| Formula | Symmetry | Method | Remark | Energy of mixing from SiO2 and SiSe2 in the I-42d structure [meV/atom] |
|---|---|---|---|---|
| O<sub>3</sub>SeSi<sub>2</sub> | C2, No. 5 | PET-MAD-S 1.6 (machine-learned potential) | doubtful: the cell and its end members may not have kept one structure | 89.18 |